{"compound": "reaction H2O* + O* → 2 OH* on Ni-terminated δ-Ni2Si(100) (axes b < a < c)", "method": "harmonic transition-state theory on r2SCAN+rVV10//rev-vdW-DF2", "remark": "the same calculation in rev-vdW-DF2 missed its lab check on barriers", "log10 of the forward reaction rate per site in s⁻¹ at unit coverages and 200 °C": 7.6, "log10 of the forward reaction rate per site in s⁻¹ at unit coverages and 300 °C": 8.2, "log10 of the forward reaction rate per site in s⁻¹ at unit coverages and 400 °C": 8.7, "300 °C reverse rate constant per site at unit coverages, log10(k/s⁻¹)": 5.8}
{"compound": "the reaction Mo(C6H6)(CO)2* → Mo(CO)2* + C6H6* on Mo(110)", "method": "optB88-vdW//rev-vdW-DF2", "remark": "this method puts whole depositions too far uphill", "reaction energy for separately adsorbed reactants and products [eV]": -0.03}
{"compound": "a-Si4O5N2", "system": "reaction Si-N + H2O → Si-OH + H-N of one molecule with one Si-N bond, a single 1.73 Å bond taken as typical, Si under attack has 2 Si–O and 2 Si–N bonds, leaving N bridges 3 Si with angles of 107° and 129° to the attacked bond", "method": "PBE0-D3(BJ) on r2SCAN+rVV10 geometries", "remark": "barely checked against measurements; a learned potential made the glass; other bonds change too; probably about 0.2 eV too low, to judge by coupled cluster on molecules; includes the molecule's move from another atom, where it may react more easily; the attacked bond doesn't fully break", "E_act with respect to the molecule's most favorable state next to the bond [eV]": 1.91}
{"compound": "amorphous Al2O3 with 7.2 OH per 100 Å² of surface", "system": "reaction O-H* + MoO2Cl2 → O-MoO2Cl* + HCl at a full inhibitor layer of methanesulfonic acid (bound by MeSO3H + OH* → CH3SO3* + H2O; 3.6 per nm²), less one molecule per cell,, 1.11 nm² supercell", "method": "ωB97M-V//r2SCAN+rVV10", "remark": "not checked against measurements; one patch of a glass that a learned potential made; the slab has a lower form", "transition-state energy referenced to the reactants at infinite separation [eV]": 0.12, "activation energy from the adsorbed state [eV]": 1.35, "ΔE_rxn (separated reactants → separated products) [eV]": -0.06}
{"compound": "monoclinic HfO2", "space_group": "P21/c", "system": "Si on Hf's site next to interstitial H, charge 0, spin 1/2, about C1 symmetry", "method": "PBEsol on HSE06 geometries", "remark": "this charge is never the stable one", "total spin-up minus spin-down population of the H atoms [electrons]": 0.22, "total spin-up minus spin-down population of the Hf atoms [electrons]": 0.04, "total spin-up minus spin-down population of the O atoms [electrons]": 0.39, "total spin-up minus spin-down population of the Si atoms [electrons]": 0.35}
{"compound": "In vacancy in freestanding monolayer InSe", "method": "r2SCAN+rVV10 with spin–orbit coupling", "remark": "such values missed their lab check", "E(+/-) - E_VBM [eV]": 0.56, "E_CBM - E(+/-) [eV]": 1.49, "ε(+1/-1) − E_vac [eV]": -5.68}
{"compound": "surface reaction Al(CH3CH(CH2)CH3)2(Me-amd)(ads) → Al(CH3CH(CH2)CH3)(Me-amd)(ads) + CH3CH(CH2)CH3(ads) on Al/Ir-terminated IrAl(110)", "system": "Me-amd: N,N'-dimethylacetamidinate", "method": "r2SCAN+rVV10//rev-vdW-DF2", "remark": "the same calculation in rev-vdW-DF2 missed its lab check", "activation barrier relative to the adsorbed reactant [eV]": 0.34, "transition-state energy referenced to the vapour-phase reactant [eV]": -2.34}
{"compound": "gaseous Pd(CO)4", "system": "name: tetracarbonylpalladium", "method": "ωB97M-V//ωB97X-D3(BJ)", "cation relaxation energy (E_relaxed − E_neutral geometry) [eV]": -0.97}
{"compound": "diamond (carbon)", "system": "Mn_i defect", "method": "r2SCAN with HSE06 band edges", "remark": "a lower state may be missing", "ZPL position for electron capture by a center of charge +1 [eV]": 3.38, "structural relaxation energy after a defect of charge +1 captures an electron [eV]": 0.40, "average phonon energy ⟨ħω⟩ for electron trapping at a defect of charge +1 [meV]": 52, "lower bound on the HR factor for electron capture at charge +1": 7.7, "classical activation energy for non-radiative electron capture by a centre of charge +1 [eV]": 5.60, "luminescence band width at 300 K for capture of an electron by the defect with charge +1 [eV]": 0.39}
{"compound": "orthorhombic tricopper germanide", "system": "r2SCAN-relaxed structure, a < c < b", "method": "PBEsol", "areal ballistic conductance for transport normal to the (111) plane [×10¹⁵ S/m²]": 0.788}
{"compound": "wurtzite Al0.67Sc0.33N(0001) capacitor with short-circuited Al(111) electrodes", "system": "8 cation planes thick, ordered alloy with zigzag chains of the rarer cation, fcc Al strained to fit the film, abrupt single-domain model, with 1 N removed and 1 O added for each outermost cation at its top interface, polarized toward the top interface", "method": "RPBE on r2SCAN+rVV10 geometries", "remark": "the same calculation in HSE06 missed its lab check; an electrode reconstructed; carriers spilled into the film in r2SCAN+rVV10, so barriers and fields reflect a pinned band edge, not the interface", "E_C − E_F at the interface that the polarisation points away from [eV]": 0.60, "electron Schottky barrier height with polarization pointing toward the interface [eV]": -0.45, "hole Schottky barrier height with polarization pointing away from the interface [eV]": 2.06, "φ_Bp at the interface where P points from the film into the electrode [eV]": 3.11}
{"compound": "amorphous In-Ga-Zn oxide (In:Ga:Zn = 10:1:1)", "system": "In atom (bonded to 6 O; 3.93 Å from the defect) at an O vacancy holding one H (charge +1; as H on metal; the missing O was bonded to 3 In and 1 Zn; nearest metals In at 2.1 Å, In at 2.2 Å, Zn at 2.4 Å, In at 2.8 Å and In at 3.4 Å)", "method": "r2SCAN", "remark": "such values missed their lab check, which had only other elements; a learned potential made the glass", "¹¹⁵In quadrupole coupling C_Q (eQV_zz/h) [MHz]": -300, "EFG tensor asymmetry": 0.39}
{"compound": "L10 TiGa", "space_group": "P4/mmm", "system": "r2SCAN structure", "method": "LAK", "ρ₀λ product along a (constant mean free path approximation) [×10⁻¹⁶ Ω m²]": 9.03, "(ρ₀λ)_c, constant mean free path [×10⁻¹⁶ Ω m²]": 12.5, "product of bulk resistivity and electron mean free path ρ_0λ (constant λ, conductivity averaged over directions) [×10⁻¹⁶ Ω m²]": 9.95}
{"compound": "surface-bound CO on the mixed Al/Sc-terminated (111) plane of Al3Sc", "system": "surface cell area 1.16 nm²", "method": "rev-vdW-DF2", "remark": "at best metastable in rev-vdW-DF2", "Φ(θ = 0.9 nm⁻²) [eV]": 4.65, "average net Bader charge on each adsorbate at 0.9 nm^-2 [e]": -0.36, "Φ(θ = 12.1 nm⁻²) [eV]": 5.89, "Φ(θ = 13.8 nm⁻²) [eV]": 5.93, "average net Bader charge on each adsorbate at 13.8 nm^-2 [e]": -0.46}
{"compound": "ZrN", "space_group": "Fm-3m", "system": "free-standing 1.37 nm thick (100) film, 6 atomic layers, 300 K, current along [011]", "method": "PBEsol + non-self-consistent spin-orbit coupling on rescaled r2SCAN geometries", "remark": "not checked against measurements", "width-normalized ballistic conductance [G₀/nm]": 16.4, "area-specific ballistic conductance G_bal/A [×10¹⁵ S/m²]": 0.933, "ballistic conductance per area normalized to the bulk value": 0.819, "fraction of bulk conductivity at the same constant scattering time": 0.761}
{"compound": "water-induced rupture of the Ge–Ge bond in the model SiGe cluster Ge(GeH3)(SiH3)(OH)-GeH3 in aqueous medium", "system": "3 additional explicit water molecules, pure water, direct pathway without an adduct", "method": "ωB97M-V/SMD//B3LYP-D4", "remark": "this method missed its lab check", "ΔG of the reactant complex vs. separated reactants (25 °C) [kJ/mol]": 16.1, "Gibbs energy of the transition state relative to the separated reactants (Ge-O forms, Ge-Ge breaks and H transfer, 25 °C) [kJ/mol]": 144.9, "ΔG_PC relative to isolated reactants (T = 25 °C) [kJ/mol]": 14.1}
{"compound": "reaction B2* → 2 B* on Al-terminated Al3Ti(110)", "method": "RPBE//rev-vdW-DF2", "remark": "the saddle has no imaginary mode on a rigid slab; a lower path, on which other bonds change too, may exist", "activation barrier relative to the adsorbed reactant [eV]": 2.28}
{"compound": "Si0.5Ge0.5(100) 2×1 with a single H bonded to each dimer atom", "system": "etch step (*Ge)(*GeH)(*Si)SiH + HF(g) + HF(g) → (*Ge)(*GeH)(*Si)SiF + HF(g) + H2(g) (HF replacing H, with a second HF as the proton's relay), Si site with initial d(Si–H) = 1.49 Å, d(Si–Si) = 2.36 Å, d(Si–Ge) = 2.40, 2.45 Å, 1.22 nm² supercell", "method": "transition-state theory on ωB97M-V//r2SCAN+rVV10 with a CCSD(T) cluster correction", "remark": "r2SCAN+rVV10 missed its lab check on barriers; one random arrangement of the alloy", "base-10 logarithm of the forward rate constant in s⁻¹ at 25 °C, with the adsorbed state as the initial state": -13.3, "base-10 logarithm of the forward rate constant in s⁻¹ at 250 °C, with the adsorbed state as the initial state": -2.7, "base-10 logarithm of the forward rate constant in s⁻¹ at 600 °C, with the adsorbed state as the initial state": 2.9}
{"compound": "gaseous SnOI", "system": "name: iodooxotin", "method": "ωB97X-D3(BJ)", "net atomic charge of tin in the Hirshfeld scheme [e]": 0.43, "net atomic charge of oxygen in the Hirshfeld scheme [e]": -0.28, "net atomic charge of iodine in the Hirshfeld scheme [e]": -0.15, "Sn Hirshfeld spin population": 0.01, "O Hirshfeld spin population": 0.91, "I Hirshfeld spin population": 0.09}
{"compound": "TiN(001)/m-HfO2(010)/TiN(001) stack with an interstitial O", "system": "d = 2.1 Å from the electrode's outermost plane, interface 2, 9.4×10¹³ cm^-2", "method": "r2SCAN", "remark": "one site in one model; the defect moves or rebonds away from this site; includes another atom's leaving its site", "change in the electrode's Bader electron count caused by the defect": -0.04, "d(O–Hf), shortest bond of the O atom [Å]": 2.1, "Q_Bader(O) [e]": -1.37}
{"compound": "a-InGaZnO (In:Ga:Zn = 1:3:2)", "system": "Ga atom (bonded to 4 O at 1.80 to 1.89 Å) (the 2nd highest in coupling of 4 such), quenched sample no. 4, free of defects", "method": "r2SCAN", "remark": "such values missed their lab check; a learned potential made the glass", "quadrupole interaction constant C_Q of the ⁷¹Ga nucleus [MHz]": -14.0, "EFG tensor asymmetry": 0.63}
{"compound": "B_Ni defect 3.3 Å beneath the Ni/Si-terminated (010) surface of NiSi", "system": "shortest axis b, longest axis c", "method": "BEEF-vdW on rescaled rev-vdW-DF2 geometries", "remark": "the same calculation in rev-vdW-DF2 missed its lab check on pure metals; metastable, as the impurity lies lower away from the site", "B-for-Ni substitutional energy with μ(B) = E(BH3, gas) − (3/2)E(H2, gas) and μ(Ni) = E(FM bulk Ni) per atom [eV]": 1.84, "segregation energy E_seg with respect to the same type of site at a depth of 5.0 Å (negative if this site is favoured) [eV]": -0.11}
{"compound": "Si(100)-(2×1), with one H on each dimer atom", "system": "C atom (in C4F5; bonded to 2 C and F) of reacted hexafluorobutadiene (split into C4F5 (on Si) and F (on Si)), coverage 0.85 per nm²", "method": "PBEsol ΔSCF on r2SCAN+rVV10 geometries", "remark": "its lab check passed, but had no case like this; other products may be lower", "C 1s binding energy (referenced to the vacuum level of the adsorbate-free surface, calibrated to one measured line) [eV]": 292.01}
{"compound": "gaseous RhH(chd)", "system": "name: (1,3-cyclohexadiene)hydridorhodium", "method": "ωB97M-V//ωB97X-D3(BJ)", "remark": "not checked against measurements", "ionization energy without geometry relaxation [eV]": 7.37, "adiabatic ionisation energy to the rearranged cation [eV]": 6.40, "electron affinity at the fixed neutral geometry [eV]": 0.30, "adiabatic electron affinity [eV]": 0.75, "negative-ion vertical detachment energy [eV]": 1.02}
{"compound": "SiCl4 on AlN(0001) terminated by a 3:1 mix of NH2 and NH3 on the top Al atoms", "system": "coverage 1.00 per nm², reacted: split into SiNH2Cl3 (with NH2 from the surface, unbound) and Cl (on Al), 1 Si-Cl bond opened", "method": "rev-vdW-DF2//r2SCAN+rVV10", "remark": "not checked against measurements; the slab has an unscreened polarization field; other products may be lower", "E_ads for reactive adsorption from the gas phase (negative if exothermic) [eV]": -1.27}
{"compound": "low-density amorphous structure of InGaZnO4 at 5.53 grams per cubic centimetre", "system": "In atom (bonded to 6 O at 2.06 to 2.43 Å), quenched sample no. 3, free of defects", "method": "r2SCAN with semicore states", "remark": "such values missed their lab check, which had only other elements; a learned potential made the glass", "¹¹⁵In quadrupole coupling C_Q (eQV_zz/h) [MHz]": -210}
{"compound": "the gas-phase dissociative electron attachment e⁻ + Ge(SiH3)2 → Ge(SiH3)⁻ + SiH3", "method": "PBE0-D3(BJ)//ωB97X-D3(BJ)", "remark": "not checked against measurements", "reaction threshold energy from thermochemistry at 0 K [eV]": 0.78}
{"compound": "an isolated pair of neutral He and Cu atoms", "system": "lowest electronic state found, relative to the separate atoms", "method": "scalar-relativistic ωB97M-V", "remark": "not checked against measurements", "E_int at R = 0.05 Å [eV]": 11416.4, "E_int at R = 0.07 Å [eV]": 7174.8, "E_int at R = 0.1 Å [eV]": 4216.3, "E_int at R = 0.125 Å [eV]": 2954.9, "E_int at R = 0.15 Å [eV]": 2168.8, "E_int at R = 0.2 Å [eV]": 1258.9}
{"compound": "P substituting on the W site at the (211) twin interface in C11b-type WSi2", "system": "solute on the most highly compressed W site, 0.85 nm² of boundary per solute atom", "method": "r2SCAN", "remark": "not checked against measurements", "solute segregation energy, referenced to a substitutional site in bulk WSi2 (negative values favour segregation) [eV]": -1.19}
{"compound": "hexagonal lanthanum(III) oxide", "system": "Sb_La defect, lowest-energy configuration for each charge state", "method": "DD-r2SCAN", "remark": "not checked against measurements", "relaxation volume in charge state -2 with the Fermi level at the valence band maximum [Å^3]": 18.0, "relaxation volume of the defect with charge -2, electron chemical potential at the CBM [Å^3]": 17.0, "rate of change of the formation energy with equibiaxial tensile strain in (001), charge -2, Fermi level at the top of the valence band [meV/%]": -257, "strain derivative of the defect formation energy for uniaxial stress along [100] (tensile strain positive), charge state -2, E_F at the VBM, minimum over defect orientations [meV/%]": -103, "maximum strain derivative of the defect formation energy over orientations, uniaxial tension along [100], charge state -2, Fermi level at the VBM [meV/%]": -16}
{"compound": "K–Ir pair (neutral atoms, isolated)", "system": "lowest-lying state found, measured from the free-atom dissociation limit", "method": "scalar-relativistic PBE0", "remark": "not checked against measurements", "E_int at R = 0.7 Å [eV]": 641.1, "E_int at R = 0.8 Å [eV]": 378.9, "E_int at R = 0.9 Å [eV]": 227.3}
{"compound": "gaseous SiMe2(OEt)", "system": "name: ethoxodimethylsilicon", "method": "ωB97X-D3(BJ)", "maximum Hirshfeld α − β electron population of any one Me ligand": 0.10, "Hirshfeld spin population on the ethoxy ligand": 0.10}